Formula & Space group & Case & Method & Result & expt. \\
\hline
chalcopyrite GaCuTe2 & - & wavelength: 589 & HSE06 with independent particles, at long wavelengths & long-wavelength refractive index (HSE06-IPA) 3.01; zero-frequency IPA birefringence from the HSE06 band structure 0.011 & refractive index 2.83 (at 2480 nm) \\
Sc3In5 & Cmmm & (221) surface & r2SCAN & γ_surf 0.9 J/m^2 & - \\